DFT results

Task: estimate the r2SCAN shifted to the HSE06 gap result for SrCrNpO6 (P-31c).
Answer: calculated onset above band gap 0.29 eV, onset of direct absorption at 10 per μm 3.72 eV, direct absorption at 589 nm 0.00 per μm and efficiency of an ideal solar cell 0.5 μm thick by direct absorption 7.1 %

Q: What does r2SCAN meta-GGA give for SrCaF5 (P4/mmm)?
A: The interband ε2 (3 eV) is 0.09 and the interband ε2 (5 eV) is 0.00.